At the ωB97M-V//ωB97X-D3(BJ) level, the gas-phase dissociative electron attachment e⁻ + dmp → (CH3)2NCH2CH2CH + H⁻ (parent molecule: 3-dimethylaminopropyl radical) (remark: not checked against measurements; a ground state's spin is unsure) shows a thermodynamic energy threshold E_thr at 0 K of 3.86 eV.
At the CCSD(T)//ωB97X-D3(BJ) level, the gas-phase dissociative ionization e⁻ + GaH(OH2) → GaH⁺ + H2O + 2 e⁻ (remark: not checked against measurements) shows a thermodynamic energy threshold E_thr at 0 K of 8.72 eV.